compound	case	functional	remark	result
amorphous Al2O3 with 7.2 OH per 100 Å² of surface	reaction MoCl5 → MoCl4* + Cl* at a full inhibitor layer of butylsilane (bound by SiH3(nBu) + H* → SiC4H11* + H2; 2.7 per nm²), 1.11 nm² cell, gas at 10 Pa	transition-state theory on HSE06-D3(BJ)//r2SCAN+rVV10	not checked against measurements; an unconfirmed saddle; one patch of a glass that a learned potential made; the slab has a lower form; with estimated vibrations	log10 of the rate constant from the adsorbed state in s⁻¹ at 400 °C 4.3
gas-phase ion-pair formation e⁻ + pyrrole → C4H4N⁺ (SMILES C1=C[N]C=C1) + H⁻ + e⁻	-	r2SCAN-D4//ωB97X-D3(BJ)	not checked against measurements; a ground state's spin is unsure	thermodynamic threshold (T = 0 K) 12.58 eV
cubic Y2O3	vacancy-mediated Ti diffusion on the Y sublattice, path: the lowest for long-range travel, charge -2	r²SCAN	a rival form or path lies close; not checked against measurements	ΔV_m (> 0 if the migration barrier rises under compression) 5.0 Å3; biaxial strain sensitivity of the activation energy for migration, (001) plane, tension positive, signed minimum over orientations -241 meV/%; biaxial strain sensitivity of the activation energy for migration, (001) plane, tension positive, signed maximum over orientations 122 meV/%; min. dE_m/dε over orientations (uniaxial stress ∥ [110], tensile ε > 0) -161 meV/%; largest (most positive) strain coefficient of the migration energy among orientations, under uniaxial tension along [110] 61 meV/%
an O vacancy near the interface of amorphous HfO2 on amorphous In3GaZn2O8	4.4 Å into the amorphous HfO2 from interface 1, at a site bonded to 3 Hf, Fermi level at the VBM of amorphous In3GaZn2O8, against O2 molecules	HISS	one site in one model; the defect moves or rebonds away from this site; not converged with the cell's size; a lower structure may be missing; not checked against measurements	E_f (q = +2) -2.80 eV
methylated amorphous SiO2 (a model of SiOCH), with 2.8 Si-CH3 and 1.4 OH per nm², carrying the product of O-H* + Ru(PhEt)(Et-chd) → O-Ru(PhEt)(Et-chd·H)*	reaction Ru(PhEt)(Et-chd·H)* + H2 → RuH(PhEt)* + Et-chd·H2, 1.45 nm² cell	ωB97M-V//r2SCAN+rVV10	not checked against measurements; a higher saddle may lie on the way; a lower path may exist; an unconfirmed saddle; its electronic state is in doubt; one patch of a glass that a learned potential made; the slab may have a lower form	energy barrier with respect to the adsorbed state 1.44 eV; transition-state energy referenced to the reactants at infinite separation 1.37 eV
gaseous Mg(NHMe)2	name: bis(methylamido)magnesium	ωB97X-D3(BJ)	-	Hirshfeld atomic charge of Mg 0.70 e; Hirshfeld charge on each methylamido ligand -0.35 e
intermediate in the aqueous cleavage of the Si-O bond of Si(OH)3-OH by F⁻	3 further explicit waters, etchant at 1 mol/L, associative path; at this point: adduct	B3LYP-D4/C-PCM	-	distance between the central Si and the leaving O 1.742 angstrom; new Si–F bond length 1.768 angstrom; angle subtended at the central atom by the added group and the leaving group 178 °
CO2 adsorbed on clean Ge(100)-(2×2), primitive cell, buckled dimers	coverage 0.78 per nm², intact	rev-vdW-DF2//r2SCAN+rVV10	the same calculation in r2SCAN+rVV10 missed its lab check	ΔE_ads (negative means binding) -0.21 eV